Calculated properties

crystal  symmetry  system  functional  remark  result
antipolar orthorhombic Pbca ZrO2 with a lutetium cation fraction of 6.25% and a compensating oxygen-vacancy concentration of 1.56% of O sites  -  epitaxially strained to the (001) plane of the polar phase at -2% biaxial strain, in its own lowest-energy orientation, single Zr30Lu2O63 SQS  HSE06 on r2SCAN+rVV10 geometries  not checked against measurements  energy relative to the polar Pca21 film -31.9 meV per formula unit
hexagonal lanthanum(III) oxide  -  vanadium substitutional on La, charge 0, spin 1, about C3v symmetry, nucleus: O with 5 La at 2.43 to 2.80 Å, 3.46 Å from the atom with the most spin, mean of 3 alike  r2SCAN on HSE06 geometries  in a test radical the isotropic part was over 25% off the all-electron value  isotropic ¹⁷O hyperfine coupling a -0.69 MHz; axial ¹⁷O hyperfine coupling b (A∥ = a + 2b) -0.30 MHz
bare Ge(100), with buckled dimers (p(2×2))  -  Cl atom (bonded to Ge of the surface) of the adsorbed product of the step SiCl3* → SiCl2* + Cl* (earlier: Si2Cl6 dissociates at its bond to SiCl3; SiCl3 = trichlorosilyl), coverage 0.78 per nm²  PBEsol ΔSCF on r2SCAN+rVV10 geometries  its lab check passed, but had no case like this; the product may have lower forms  core-level Cl 2p3/2 binding energy (from the vacuum level of the adsorbate-free surface, calibrated to one measured line) 203.03 eV
NbSi2 (niobium disilicide)  P6222, No. 180  vacancy-mediated Co diffusion, substitutional on the Nb site, paired with V_Nb  r²SCAN  -  Bader charge of Co (at the transition state) -0.19 e; magnetic moment of Co (at the transition state) 0 μB; relaxation volume (at the transition state) -4.5 Å³; shortest Co-Si distance (at the transition state) 2.43 Å; shortest Co-Nb distance (at the transition state) 3.01 Å